DFT results

r2SCAN+D3(BJ)-ATM predicts that Ca8LiPd3 in P422 has a cell volume per atom of 28.5 Å³/atom.